Q: What does r2SCAN+rVV10 give for Mn₃Cr₂S₆ [P3̄m1]?
A: The cell volume per atom is 17 Å^3/atom.